DFT results

We ran PET-OMat-S (machine-learned potential) on the (010) surface of Lu2S2Te [Immm] (7.8 Å film) and found that its surface energy is 0.37 J/m2.

We ran r2SCAN50 on substitutional Sn on the Ti site in rutile TiO2 [P42/mnm] (1 out of 8) and found that its calculated widest gap near the Fermi level is 7.090 eV and its calculated gap between filled and empty levels is 7.090 eV. When undoped TiO2 (rutile, P42/mnm) is measured, the band gap is 3.1 eV (nominal reported gap).

When Ta5TiWCo5 [Cm] is calculated with EAM (force field) (remark: not the ground state), the volume is 14.8 Å³/atom.

We ran hybrid DFT (HSE06) on SnGe5SSe5 [Pm] and found that its calculated widest gap near the Fermi level is 0.422 eV and its calculated gap between filled and empty levels is 0.422 eV.

We ran SOGGA on a (100) surface slab of Zr2Co2Sn (thickness ≈ 11 Å, indices referred to the ordered cell, Ir substituted for the outermost Co) and found that its density of states within about 0.2 eV of the Fermi level is 0.666 states/eV per atom.

We ran DFT (LDA) on a neutral Ge vacancy (site 3 of 15) in Ge15C [P1] (32-atom cell) and found that its density of states within about 0.4 eV of the Fermi level is 0.193 states/eV per atom.

When ordered Zr0.75Ti0.25PtPd2 [I4/mmm] is calculated with WC (remark: doubtful: it includes the strain energy of another functional's geometry), the energy of mixing from ZrPtPd2 and TiPtPd2 in the P4/mmm structure is 3.129 meV/atom.

We ran hybrid DFT (HSE06) on the (11-20) surface of CsTmS2 [R-3m] (4.0 Å thick layer) and found that its calculated band gap is 3.50 eV.

We ran hybrid DFT (HSE06) on substitutional Te on the P site (site 2 of 4) in In7P4AsSb2 [Cm] (1 out of 12) and found that its calculated widest gap near the Fermi level is 0.296 eV and its calculated gap between filled and empty levels is 0.000 eV.

We ran BEEF-vdW on a sheet of HfSn2PtSe8 and found that its ionization energy is 5.97 eV.

We ran SevenNet-0 (machine-learned potential) on a neutral S antisite on the Te site in Cd2HgS2Te [Imm2] (relative to the pure elements, supercell of 30 atoms) and found that its formation energy is -0.09 eV.

We ran PBEsol+D3 on a neutral In antisite on the Al site in ordered LiIn0.5Al0.5Se2 [I-42m] (relative to the pure elements, supercell of 40 atoms) (remark: doubtful: it includes the strain energy of another functional's geometry) and found that its formation energy is 0.81 eV.

When a neutral As antisite on the Ga site (next to 4 As) in InGa5P3As3 [Pmm2] (relative to the pure elements, supercell of 24 atoms) is calculated with DFT (PBEsol), the formation energy is 2.04 eV.

When ZrCoZn [P-62m] is calculated with WC, the density of states within about 0.4 eV of the Fermi level is 0.853 states/eV per atom.

We ran hybrid DFT (HSE06) on In6P5As [Pmm2] and found that its calculated widest gap near the Fermi level is 1.181 eV and its calculated gap between filled and empty levels is 1.181 eV.

We ran hybrid DFT (HSE06) on Zr4TiNbN6 [P3m1] and found that its density of states within about 0.4 eV of the Fermi level is 0.319 states/eV per atom.

We ran DFT (r2SCAN) on the (10-11) surface of MgNi2In4 [R-3m] (11.1 Å thick layer) and found that its mean distance to the nearest neighbour is 2.608 Å, its distance between the film's outermost nuclei is 10.15 Å and its shortest distance between two atoms is 2.542 Å.

We ran r2SCAN+rVV10 on Ti3FeCoIr [I4/mmm] and found that its net magnetic moment is 0.28 μB/atom.

When Ga substituting for Ge (3-fold site) in Co2Hf3Ge4 [C2/m] (1 in 16) is calculated with r2SCAN+rVV10, the spin polarisation near the Fermi level is -8.08 % and the largest spin moment on one atom is 0.943 μB.

When a sheet of ScPS4 is calculated with hybrid DFT (HSE06), the electron affinity is 4.18 eV.

We ran r2SCAN+D3(BJ) on ordered Hf0.5Zr0.5Se0.5Te1.5 [Cm] and found that its formation energy is -1.15 eV/atom.

When the (11-20) surface of SrPdSb [P-6m2] (9.1 Å thick layer) is calculated with hybrid DFT (HSE06), the work function is 3.97 eV.

When a neutral As monovacancy (site 1 of 2) in ordered AlAs0.8Sb0.2 [Imm2] (relative to the pure elements, supercell of 30 atoms) is calculated with DFT (r2SCAN), the formation energy is 4.38 eV.

When Co3TlInO8 [Cm] is calculated with DFT (LDA) (remark: doubtful: the smearing may have much effect on the result), the largest spin moment on one atom is 0.357 μB.